First-principles data

Compound  Symmetry  Functional  Result
CrNi₅Ir₂  Pbam  r2SCAN  V_zz(Ir) -5.13 ×10²¹ V/m²; η_Q(Ir) 0.88
Cu₃ZnF₈  P1  r2SCAN  m_e* (2° from a*) 12 mₑ; electron effective mass at 8° from the normal to the ab plane 26 mₑ